formula & symmetry & method & remark & heat of formation [eV/atom] & observed \\
\hline
Ru$_{2}$BiNaO$_{6}$ & No. 35 & PBE & - & -1.06 & - \\
Ag$_{2}$Cs$_{2}$Br$_{5}$I & No. 42 & PBE & - & -1.00 & - \\
GaCaLi & No. 187 & r2SCAN+SOC & - & -0.29 & - \\
wurtzite indium arsenide & No. 186 & MACE-MPA-0 (machine-learned potential) & - & -0.26 & InAs (F-43m): formation enthalpy = -58.6 kJ/mol (298 K) \\
MgPbS2 & P4/mmm & revTPSS & doubtful: it includes the strain energy of another functional's geometry & -0.89 & - \\
Cu2AgZn & Fm-3m & PET-OMAD-S (machine-learned potential) & - & 0.02 & - \\
Ga$_{2}$Pd$_{2}$TaSc & No. 26 & MACE-MPA-0 (machine-learned potential) & - & -0.59 & - \\
MoWTe$_{4}$ & No. 187 & r2SCAN+rVV10 & - & -0.19 & - \\
La3In4Cl & I4/mcm & PET-OMat-S (machine-learned potential) & - & -0.90 & - \\
TiVN$_{2}$ & No. 164 & PBEsol & - & -1.38 & - \\
AlInSb$_{2}$ & No. 187 & PBE+D3(BJ) & doubtful: it includes the strain energy of another functional's geometry & 0.22 & - \\
Na2Br3 & R-3c & PBE+D4 & doubtful: it includes the strain energy of another functional's geometry & -1.25 & - \\
CdAs & No. 225 & LAK & doubtful: it includes the strain energy of another functional's geometry & 0.17 & - \\
ScLaB$_{2}$Se$_{6}$ & No. 148 & r²SCAN & - & -1.06 & - \\
Li$_{3}$Fe$_{3}$Se$_{4}$ & No. 8 & PBEsol & not the ground state & -0.42 & - \\
Al$_{2}$PAs & No. 160 & SCAN & doubtful: it includes the strain energy of another functional's geometry & -0.67 & - \\
Ba2TiPbO6 & P4/mmm & PBEsol & - & -2.43 & - \\
Sb2AlP2As & P3m1 & PET-MAD-S 1.6 (machine-learned potential) & - & -0.05 & - \\
ZnCdMg$_{2}$O$_{4}$ & No. 123 & MACE-MPA-0 (machine-learned potential) & - & -1.96 & - \\
AlFe$_{3}$H & No. 221 & LDA & doubtful: it includes the strain energy of another functional's geometry & -0.24 & - \\
Ni2HgGe & Fm-3m & MACE-MPA-0 (machine-learned potential) & - & 0.11 & - \\
NbBiSe$_{4}$ & No. 65 & PW91 & doubtful: it includes the strain energy of another functional's geometry & -0.34 & - \\
Nb$_{2}$TiHfN$_{4}$ & No. 10 & PET-OMat-S (machine-learned potential) & - & -1.38 & - \\
LuCu4Al8 & I4/mmm & PBE & - & -0.29 & - \\